Calculated properties

Compound & Case & Functional & Remark & Result \\
\hline
uncovered Ru(0001) surface & reaction OMe* → O* + CH3* (ligand's decomposition on a metal; following MeOH → OMe* + H), in-plane supercell area 1.01 nm² & r²SCAN+rVV10 & - & Bader charge of the reacting C atom at the transition state 0.03 e; Bader charge of the reacting O atom at the transition state -0.88 e \\
bare molybdenum (110) facet & etch step CF4(g) → CF3 (on 3 Mo) + F (on 3 Mo) (CF4 breaking its C-F bond), 1.12 nm² slab cell & r²SCAN+rVV10 & - & Bader charge of the reacting C atom at the transition state 2.29 e; Bader charge of the reacting F atom at the transition state -0.67 e \\
clean (111) surface of copper & reaction AlMe2(OiPr) → C5H12AlO* + H* (by C-H scission; AlMe2(OiPr) = isopropoxodimethylaluminium) at a full inhibitor layer of acetic acid (bound by AcOH → C2H3O2* + ½ H2; 6.7 per nm²), in-plane cell area 1.48 nm² & r²SCAN+rVV10 & the inhibitors move aside, over an unknown barrier & Bader charge of the reacting C atom at the transition state -0.94 e; Bader charge of the reacting H atom at the transition state -0.07 e \\
clean (110) surface of tungsten & reaction Hf(MeCp)2Me2 → HfC13H15* + H* + H* + CH3* (in which further bonds part too; Hf(MeCp)2Me2 = dimethylbis(methylcyclopentadienyl)hafnium), in-plane cell area 1.13 nm² & r²SCAN+rVV10 & crowded by its periodic images; other bonds change too & Bader charge of the reacting C atom at the transition state -0.48 e; Bader charge of the reacting H atom at the transition state -0.18 e \\